Compound	Symmetry	Functional	Net moment [μB per atom]
Hf5Sn2N4	P-3m1	DFT-r2SCAN	0.00